r2SCAN meta-GGA predicts that the (101) face of tetragonal F5KNaOSb [P4212, tetragonal] has a γ_surf of 0.2 J/m^2.

r2SCAN+rVV10 gives the (0001) surface of CsCu3S2 [P-3m1] (another cut) (remark: may be polar) a γ_surf of 0.7 J/m^2.